First-principles data

[GGA-PBEsol] CsFe2Se3 [Cmcm], (110) surface, 22.1 Å film: surface energy = 0.13 J/m2
[optB86b-vdW] MgCu2Se2 [No. 166], (11-20) surface, film thickness 15.7 Å (remark: doubtful: it includes the strain energy of another functional's geometry): surface energy = 0.65 J/m2
[PET-MAD-S 1.6 (machine-learned potential)] PdAl4Si [No. 141], (110) surface, film thickness 8.4 Å: surface energy = 1.19 J/m2
[HSE] LuH2O2Cl [No. 11], (010) surface, film thickness 5.2 Å: surface energy = 0.49 J/m2
[r²SCAN] Zr2Ta3Si4 [No. 14], (010) surface, film thickness 10.2 Å: surface energy = 2.64 J/m2
[HSE12] Ba2GaSnAs [No. 11], (010) surface, film thickness 9.2 Å (remark: doubtful: it includes the strain energy of another functional's geometry): surface energy = 0.68 J/m2
[LDA (VWN)] Y2SSe2 [No. 71], (010) surface, film thickness 5.6 Å (remark: doubtful: it includes the strain energy of another functional's geometry): surface energy = 0.49 J/m2
[LDA] AuGaSe2 [Pna21], (010) surface, 8.5 Å film (remark: doubtful: it includes the strain energy of another functional's geometry): surface energy = 0.33 J/m2